DFT results

At the GW (G₀W₀@r²SCAN) level, LiFeZrSnO6 (R3) (remark: not the ground state) shows a calculated band gap of 3.49 eV.
At the DFT (PBEsol) level, IrPtNi2Ge2 (P4mm) shows a calculated band gap of 0.00 eV.
At the HISS+SOC level, wurtzite-stannite MgCu2SiSe4 shows a calculated band gap of 2.58 eV.
At the SCAN+rVV10 level, Ta4Mo (R-3m) shows a calculated band gap of 0.00 eV.
At the SOGGA level, Rb2CdCl2Br2 (I4/mmm) shows a calculated band gap of 2.87 eV.
At the hybrid DFT (HSE06) level, GeSi2 (Imma) (-0.5% uniaxial strain along [010]) shows a calculated band gap of 1.02 eV.
At the hybrid DFT (HSE06) level, SrLuAgS3 (Cmcm) shows a calculated band gap of 2.73 eV.
According to hybrid DFT (HSE06), Ag2BiGaSe4 (I-4) has a calculated band gap of 1.74 eV.
At the DFT (PBEsol) level, CoPd5 (P-62m) (biaxially strained by +0.75% in the (10-10) plane) shows a calculated band gap of 0.00 eV.
At the DFT (r2SCAN) level, Ga2AsBi (I-42d) (keeping the Al2AsBi lattice) shows a calculated band gap of 0.00 eV.
According to r²SCAN+SOC, Sr2Mg2PdPtSi4 (C222) (biaxially strained by +0.75% in the (100) plane) has a calculated band gap of 0.00 eV.
At the hybrid DFT (HSE06) level, GaGeSbSe4 (R3m) shows a calculated band gap of 0.00 eV.